YSc4 (C2/m, No. 12) by HSE06 => near-Fermi-level density of states (DOS, window half-width ≈ 0.4 eV) 1.435 states/eV per atom
Ge15C (P1, No. 1), neutral Ge vacancy (site 11 of 15), 32-atom simulation cell by HISS => near-Fermi-level density of states (DOS, window half-width ≈ 0.4 eV) 0.120 states/eV per atom
NaLi2AsO4 (Pmn2_1, No. 31), substitutional N on the O site (site 2 of 3), site fraction 1/16 by DD-PBE0 => calculated widest gap in the density of states around E_F 5.298 eV, calculated energy gap between occupied and unoccupied states 5.298 eV, cell spin magnetic moment 1 μ_B, max. atomic spin moment m_s 0.586 μ_B
MnAl5 (P6_322, No. 182) by PBEsol => near-Fermi-level density of states (DOS, window half-width ≈ 0.4 eV) 0.425 states/eV per atom, Hill-averaged shear modulus G_H 77.92 GPa, E_VRH 192.4 GPa, C11 213.3 GPa, C12 71.46 GPa, C13 67.71 GPa
Ti8PbO9 (R3m, No. 160), long dopant–dopant distance by optB88-vdW => near-Fermi-level density of states (DOS, window half-width ≈ 0.4 eV) 0.358 states/eV per atom
gamma-Ti3O5 (C2/c, No. 15), substitutional W on the Ti site (site 1 of 2), dopant: W, 4.17% by r2SCAN+SOC (remark: doubtful: a missing or small moment may come from starting with too little spin, or none) => near-Fermi-level density of states (DOS, window half-width ≈ 0.4 eV) 0.620 states/eV per atom
KLi2F3 (I4/mmm, No. 139), neutral Li vacancy, 54-atom simulation cell by LC-ωPBE => calculated widest gap in the density of states around E_F 10.61 eV, calculated energy gap between occupied and unoccupied states 4.147 eV, cell spin magnetic moment 1 μ_B, max. atomic spin moment m_s 0.223 μ_B
La2Cu2O5 (Pbam), Ca substituting for La, 1 in 8 by PBEsol => near-Fermi-level density of states (DOS, window half-width ≈ 0.4 eV) 0.239 states/eV per atom
ordered ZnCl1.5Br0.5 (Pmm2, No. 25) by optB88-vdW => calculated widest gap in the density of states around E_F 2.852 eV, calculated energy gap between occupied and unoccupied states 2.852 eV
ZrTiTa3Si4 (P21) by r2SCAN+SOC (remark: doubtful: it includes the strain energy of another functional's geometry) => ΔE_mix vs. P21/c Ti2Ta3Si4 and P21/c Zr2Ta3Si4 5.177 meV/atom
TiVW4N6 (Pm, No. 6), neutral W vacancy (site 2 of 4), 24-site supercell, all Δμ = 0 relative to the elemental phases by PBEsol => formation enthalpy -0.9 eV
L10 FeNi (P4/mmm), (110) surface, 5.2 Å film by PBEsol => average distance from each atom to its closest neighbor 2.439 Å, slab thickness d between the centres of the outermost atoms 3.455 Å, minimum interatomic distance 2.428 Å
LaIrPdGa2 (P4/nmm, No. 129), (100) slab, 6.4 Å thick layer by PET-OMAD-S (machine-learned potential) => γ_surf 1.2 J/m2
Sr2ZnO2I2 (I4/mmm, No. 139), two-dimensional crystal, N = 3 layers by PBEsol => EA 3.8 eV
FeRh2Al8 (Immm, No. 71) by HSE06 (remark: not the ground state) => magnetization M 0.1 Bohr magnetons per atom
Cu8Al (I4/mmm) by PET-OMat-S (machine-learned potential) (remark: without LO-TO splitting) => top zone-centre optical mode 284 cm-1